Calculated properties

Q: What does r2SCAN meta-GGA give for In on Al's site near the interface of Al2O3 on As-terminated In0.5Ga0.5As(001) (5.1 Å into the amorphous Al2O3 from interface 1, the upper As-terminated (001) face of In0.5Ga0.5As against Al2O3, at a site bonded to 5 O, Fermi level at the VBM of In0.5Ga0.5As, against tetragonal In and fcc Al) (remark: one site in one model; includes a wider rearrangement of the stack; not converged with the cell's size; not checked against measurements)?
A: The E$_{f}$ (q = -2) is 5.22 eV.

Task: estimate the RPBE//r2SCAN+rVV10 result for the ligand transfer F* + Al(CH3)3 → CH3* + AlF(CH3)2, which hands CH3 to a top Y atom (originally bonded to 3 O and 3 F) on F-covered bixbyite Y$_{2}$O$_{3}$(111) with 3.1 F atoms per nm² (surface unit cell of 1.94 nm²) (remark: not checked against measurements; the reagent may bind far more strongly at the surface's O).
Answer: adsorption energy before reaction (negative if bound) -0.56 eV